Simulation summary

We ran SCAN+rVV10 on Mo3PbO8 [Immm] and found that its DOS within ~0.4 eV of E_F is 0.262 states/eV per atom, its DOS spin polarization near E_F is 83.70 % and its largest atomic spin magnetic moment is 1.518 Bohr magnetons.
We ran PBEsol on a substitutional Cd impurity at the Zr site (CdZr) in zircon-type ZrSiO₄ (1 in 6) (remark: doubtful: the moment doesn't fit the electron count, so bands are partly filled on this k-mesh) and found that its net μ_spin per cell is 1.178 Bohr magnetons and its largest atomic spin magnetic moment is 0.085 Bohr magnetons.
We ran LAK on YSc₃BiTe₃ [Amm2] (remark: doubtful: it includes the strain energy of another functional's geometry) and found that its mixing energy relative to Sc₄BiTe₃ and Y₄BiTe₃ in the Cmmm structure is 9.549 meV/atom.
When HfZr₅Au₂N₂ [I4/mmm] is calculated with PBEsol, the mean atomic volume is 17.1 A^3/atom.
When Zr₂RuGe₂ [P4/mbm] is calculated with r2SCAN, the mean atomic volume is 17.5 A^3/atom.
When a substitutional Al impurity at the B site (AlB) (site 2 of 2) in β-CuB₄O₇ (1 in 16) is calculated with HSE06, the computed highest occupied to lowest unoccupied eigenvalue gap is 3.929 eV, the net μ_spin per cell is 4 Bohr magnetons and the largest atomic spin magnetic moment is 0.799 Bohr magnetons.
When a substitutional Ga impurity at the Zn site (GaZn) in BeZn₃S₄ [P4̄3m] (1 in 12) is calculated with PBEsol, the energy of substitution is 1.80 eV.
When BaZn₂GaP [I4mm] is calculated with WC, the DOS within ~0.4 eV of E_F is 0.194 states/eV per atom.
When RhCoZnAl [F4̄3m] is calculated with AM05, the DOS within ~0.4 eV of E_F is 0.666 states/eV per atom.
When the (010) surface of Ti₂W [P2₁/m] (8.9 Å film) is calculated with r2SCAN+SOC (remark: doubtful: it includes the strain energy of another functional's geometry), the surface energy σ is 2.23 J m-2.
When CsMnVCl₆ [P312] is calculated with r2SCAN, the heat of formation is -1.78 eV/atom.
When a substitutional Hf impurity at the Nb site (HfNb) (14-fold site) in Nb₄W₂Mo₃ [P3̄m1] (1 in 16) is calculated with PBEsol, the energy of substitution is 0.24 eV.
When a substitutional Nb impurity at the Ba site (NbBa) (site 1 of 3) in hexagonal perovskite Ba₅Ta₄O₁₅ (1 in 5) is calculated with HSE06, the net μ_spin per cell is 1 Bohr magnetons and the largest atomic spin magnetic moment is 0.818 Bohr magnetons.
We ran r2SCAN on the (100) surface of SrPtZn [P4/nmm] (6.5 Å film) and found that its vacuum work function is 3.32 eV.
When RbAgHgSe₂ [C2/m] is calculated with SevenNet-0 (machine-learned potential) (remark: doubtful: it relaxed to a cell whose proportions differ from the given one's by over 8%; without LO-TO splitting), the highest optical phonon frequency at Γ is 171 cm⁻¹.
When a substitutional Zn impurity at the Cu site (ZnCu) (8-fold site) in CuFeSb [R3m] (1 in 8) is calculated with BEEF-vdW, the DOS within ~0.4 eV of E_F is 0.604 states/eV per atom, the DOS spin polarization near E_F is -18.96 %, the net μ_spin per cell is 17.78 Bohr magnetons and the largest atomic spin magnetic moment is 2.627 Bohr magnetons.
We ran AM05 on a substitutional Sn impurity at the Al site (SnAl) in SrAl₂S₄ [Cccm] (1 in 12) (remark: doubtful: it includes the strain energy of another functional's geometry) and found that its energy of substitution is 2.85 eV.
We ran PBEsol+DMFT on PdAu₇ [Fm3̄m] and found that its maximum long-time d-shell magnetic moment in the paramagnetic phase is 0.013 Bohr magnetons and its instantaneous d-shell moment (maximum over sites) is 0.585 Bohr magnetons.
When Zr₂TiRe₈Al [P3m1] is calculated with LDA (remark: doubtful: it includes the strain energy of another functional's geometry), the heat of formation is -0.21 eV/atom.
When a substitutional Ta impurity at the Pt site (TaPt) in Pt₂B [P6₃/mmc] (1 in 16) is calculated with PET-OMat-S (machine-learned potential), the energy of substitution is -0.40 eV.
We ran PET-OMAD-S (machine-learned potential) on a neutral vacant Au site (VAu) in La₂Rh₂Au [Cmmm] (25-atom cell, from the pure elements) and found that its E_f is 1.24 eV.
When B20 CoSi is calculated with r2SCAN+SOC, the computed highest occupied to lowest unoccupied eigenvalue gap is 0.000 eV.
We ran r2SCAN on the (112̄0) surface of V₃CoNi₂Si₃ [P3m1] (5.6 Å film) and found that its computed band gap is 0.00 eV.
When Ru substituting for Ti in β-Al2TiO5 [Cmcm] (1 in 6) is calculated with HLE17, the net μ_spin per cell is 2 Bohr magnetons and the largest atomic spin magnetic moment is 1.545 Bohr magnetons.
We ran r2SCAN+rVV10 on the (110) surface of Co₂ZnSi [P4/mmm] (7.6 Å film) and found that its DOS within ~0.2 eV of E_F is 0.738 states/eV per atom.
When Ti₈Ta₆Al [R3̄] is calculated with PBEsol, the lowest optical-branch frequency at the BZ center (negative for an imaginary mode) is 75.45 cm⁻¹.
We ran rev-vdW-DF2 on Ga substituting for B in BaPt4B4 [I4/m] (1 in 12) (remark: doubtful: it includes the strain energy of another functional's geometry) and found that its energy of substitution is 0.21 eV.
We ran HSE06 on the (100) surface of Ag₄Cu₃ [I4mm] (4.2 Å film) and found that its vacuum work function is 4.07 eV.
We ran HSE06 on the (110) surface of Cd₂ZnSSe₂ [Cmc2₁] (12.4 Å film) and found that its surface energy σ is 0.72 J m-2.
We ran r2SCAN on a substitutional Cr impurity at the Mo site (CrMo) in SrMo₆Se₈ [R3̄] (1 in 12) and found that its lattice constant a is 9.605 angstrom, its c-axis lattice parameter is 12.10 angstrom, its ⟨d⟩ from the doped site to its 9 NNs is 2.576 angstrom and its relative change in volume per atom is -0.764 %.
When the (100) surface of Sr₂OPo [P4/nmm] (9.6 Å film) is calculated with HISS, the computed lowest direct band-gap energy E_dir is 2.132 eV.
We ran PBEsol on Se substituting for P in Ti4N2PSb [P-6m2] (1 in 4) and found that its energy of substitution is 0.01 eV.